[EAM (force field)] W5Ta (P4/mmm, No. 123), -1% (001) biaxial strain: V/N = 16.0 A^3/atom
[GGA-PBEsol] Ca2IrO4 (I4/mmm, No. 139): C33 = 309.3 GPa, C44 = 55.98 GPa, ν (Hill average) = 0.349, longitudinal acoustic velocity (polycrystalline average) = 6.096 km/s, polycrystalline transverse sound velocity = 2.935 km/s, Debye temperature from elastic constants = 422.8 K
[GGA-PBEsol] CoFe2Ni5 (Cmmm, No. 65): electronic density of states near the Fermi level (within about 0.2 eV) = 0.864 states/eV per atom, spin polarisation of the electronic states near the Fermi level = -60.66 %, maximum spin magnetic moment on a single atom = 2.710 Bohr magnetons, magnetocrystalline anisotropy K per atom (K > 0 for an easy axis) = -0.039 meV atom⁻¹, K_u = -0.597 MJ/m³, m_L (most magnetic element) = 0.055 Bohr magnetons
[r²SCAN] Zr3Ga3Al2 (Pmmm, No. 47), +1.5% (100) biaxial strain: electronic density of states near the Fermi level (within about 0.2 eV) = 0.459 states/eV per atom, energy relative to the unstrained structure = 4.532 meV atom⁻¹, average of the two in-plane principal stresses (tension taken as positive) = 2.458 GPa
[r²SCAN] Fe5Al3 (Im-3m), +1% biaxial strain in the (001) plane: electronic density of states near the Fermi level (within about 0.2 eV) = 0.725 states/eV per atom, spin polarisation of the electronic states near the Fermi level = -44.99 %, maximum spin magnetic moment on a single atom = 2.715 Bohr magnetons
[r²SCAN] IrAg7 (Fm-3m, No. 225), at p = 6 GPa: lattice parameter along the a axis = 8.014 Å, mass density = 12.23 g/cm3, nearest-neighbor distance averaged over all atoms = 2.833 Å, shortest Ir–X distance (X in the first shell) = 2.833 Å, maximum distance from Ir to its first-shell neighbors = 2.833 Å, relative volume variation = -4.113 %
[GGA-PBEsol] AgCdPS4 (I-4, No. 82): V/N = 23.4 A^3/atom
[WC] Ti3Pb (Cmcm, No. 63) (remark: doubtful: it includes the strain energy of another functional's geometry): formation energy = -0.09 eV per atom
[HSE06] Pb2AgCuS2F2 (P-4m2, No. 115): lowest photon energy hν with α ≥ 10 μm⁻¹ = 2.617 eV, 589 nm reflectivity = 23.67 %, refractive index n (λ = 589 nm) = 2.895, absorption index k at 589 nm = 0.000, refractive index n (λ = 193 nm) = 1.951, absorption index k at 193 nm = 1.576
[HSE06+D3] N (P42/mnm, No. 136), at p = 4 GPa: V/N = 14.8 A^3/atom
[rVV10] Sr2Pd4As3Pb (P-4m2, No. 115), -2.25% (110) biaxial strain: V/N = 21.9 A^3/atom
[GGA-PBEsol] Pb4CdS2Te3 (Cm, No. 8), at p = 1 GPa: V/N = 28.4 A^3/atom
[HSE12s] Li2MgSnS4 (I-4, No. 82), same cell size and shape as Li2MgGeS4: calculated E_g = 3.84 eV
[PBEsol+DMFT] WCo5 (Cmmm, No. 65), +2.4% (001) biaxial strain: largest persistent d-electron local moment in the paramagnet = 0.479 Bohr magnetons, maximum short-time (τ = 0) d-shell moment = 1.528 Bohr magnetons, quasiparticle mass enhancement factor m*/m_b = 1.712
[PET-OMAD-S (machine-learned potential)] ordered Zr0.5Ti0.5Si2 (P-1, No. 2), +1.5% [100]/[010] shear strain: energy relative to the unstrained structure = 0.755 meV atom⁻¹, τ = 1.048 GPa
[GGA-PBEsol] InCuTiCl6 (P312, No. 149), -1.5% (0001) biaxial strain: V/N = 25.0 A^3/atom